First-principles data

Task: estimate the BLYP+D3(BJ) result for the (010) surface of Ga2AlAs3 (Imm2) (12.2 Å film).
Answer: ionization potential (IP) 4.80 eV

Q: What does PBE give for a film, in (001) orientation, of calcium monosilicide (~8 Å thick, outermost Ca replaced by La)?
A: The workfunction is 2.58 eV.